Computed values

La2BiO2 (space group Cmcm, no. 63), temperature: 300, bands: hse06 by Boltzmann transport with scattering in proportion to the density of states (r²SCAN's bands fitted to HSE06's, with spin-orbit coupling) -> thermopower of the undoped material at 300 K with DOS-proportional scattering 81 uV/K
HfMoTe2SeS (space group P-3m1, no. 164), temperature: 300, bands: hse06 by Boltzmann transport with scattering in proportion to the density of states (r²SCAN's bands fitted to HSE06's, with spin-orbit coupling) -> thermopower of the undoped material at 300 K with DOS-proportional scattering -148 uV/K